Simulation summary

Compound	Symmetry	System	Method	Result
Rb	Fddd	-	DFT (r2SCAN)	ε″ (interband, 0.5 eV) 1.1; ε″ (interband, 0.75 eV) 0.42; ε″ (interband, 1 eV) 0.24; ε″ (interband, 1.25 eV) 0.20; ε″ (interband, 1.5 eV) 0.20; ε″ (interband, 2 eV) 0.21
CaScGa<sub>2</sub>Al<sub>2</sub>	P-3m1	-	DFT (r2SCAN)	Ca 3d partial density of states at the Fermi level per eV per Ca atom 0.71; Sc 3d partial density of states at the Fermi level per eV per Sc atom 0.87; Ga 4s partial density of states at the Fermi level per eV per Ga atom 0.037; Ga 4p partial density of states at the Fermi level per eV per Ga atom 0.22; Al 3p partial density of states at the Fermi level per eV per Al atom 0.32
Ti2Mn3Fe	P63/mmc	-	DFT (r2SCAN)	principal component of the electric field gradient at the titanium site -0.55 ×10²¹ V/m²; Ti quadrupolar asymmetry parameter η<sub>Q</sub> 0.30; absolute value of the nuclear quadrupole coupling constant of titanium 3.30 MHz; highest NQR transition frequency for Ti 0.700 MHz; principal component of the electric field gradient at the manganese site -2.12 ×10²¹ V/m²; Mn quadrupolar asymmetry parameter η<sub>Q</sub> 0.50
PuRhH3	Pm-3m	-	DFT (r2SCAN)	NN Rh–H separation 1.86 Å; NN Pu–H separation 2.63 Å
C<sub>18</sub>H<sub>48</sub>Si<sub>4</sub>Sn	R3	-	r²SCAN+rVV10	slope of E<sub>g</sub> versus pressure 152 meV/GPa; calculated volume deformation potential of the band gap a<sub>V</sub> -1.44 eV; calculated direct band gap deformation potential ∂E<sub>g</sub>,dir/∂ln V -1.67 eV; modulus of hydrostatic compression 9.5 GPa
Ba<sub>2</sub>Sc<sub>2</sub>(B<sub>2</sub>O<sub>5</sub>)(BO<sub>3</sub>)<sub>2</sub>	C2/c	-	DFT (r2SCAN)	slope of E<sub>g</sub> versus pressure 7.5 meV/GPa; calculated volume deformation potential of the band gap a<sub>V</sub> -0.73 eV; calculated direct band gap deformation potential ∂E<sub>g</sub>,dir/∂ln V -0.75 eV; modulus of hydrostatic compression 97.0 GPa
La<sub>2</sub>Rh<sub>3</sub>IrGa<sub>4</sub>	P-4m2	193Ir Mössbauer resonance	DFT (r2SCAN)	Ir Mössbauer shift δ (w.r.t. Ir metal) -0.03 mm/s
KBeH3	P21/c	-	hybrid DFT (HSE06)	calculated band-gap energy 5.31 eV
Pt4AuSe8	F-43m	-	DFT (r2SCAN)	enthalpy of formation -0.36 eV atom⁻¹
La<sub>2</sub>ZnVO<sub>6</sub>	P2<sub>1</sub>/c	-	r²SCAN+U	electron effective mass at 17° from the c axis 9.2 m_0; b-axis electron effective mass 14 m_0; effective mass of conduction electrons along a direction inclined 17° to the reciprocal lattice vector a* 16 m_0
RuRh6Pt5	Immm	-	DFT (r2SCAN)	D(E<sub>F</sub>) 1.41 per eV per atom
ordered CuSe<sub>0.5</sub>S<sub>0.5</sub>	P-4m2	-	DFT (r2SCAN)	reflectance (λ = 450 nm) 22 %; reflectance (λ = 550 nm) 81 %; reflectance (λ = 633 nm) 88 %; reflectance (λ = 650 nm) 88 %